At the RPA@PBEsol//r2SCAN+rVV10 level, the SiH₄/β-Si₃N₄(0001) adsorption system with site densities of 6.0 per nm² for NH₂ and 6.0 per nm² for NH (molecularly adsorbed at 0.67 per nm²) (remark: not checked against measurements) shows an E_ads (negative for stable adsorption) of -0.13 eV.

At the optB88-vdW//rev-vdW-DF2 level, HCOOH adsorbed on Co(0001) (remark: the same calculation in rev-vdW-DF2 missed its lab check) shows an adsorption energy (negative values indicate binding) of -0.69 eV and a formation energy taking H₂O(g), CH₄(g) and H₂(g) as reference states of 1.22 eV.

At the r2SCAN+rVV10//rev-vdW-DF2 level, CH₂CCHC(CH₂)OH* on Mo(111) (remark: the same calculation in rev-vdW-DF2 missed its lab check) shows an adsorption energy (negative values indicate binding) of -4.40 eV and a formation energy taking CH₄(g), H₂O(g) and H₂(g) as reference states of 4.22 eV.

At the ωB97M-V//r2SCAN+rVV10 level, AlCl3 adsorbed on hydroxylated α-Al2O3(1-102), with 4.1 terminal OH and 4.1 bridging OH per nm² (coverage 0.82 per nm², intact) (remark: not checked against measurements; partly dissociated, with a bond stretched by over 18%; counts from the monomer, though the vapour can be largely dimers; a bond of the surface opens) shows an E_ads (negative for stable adsorption) of -3.50 eV.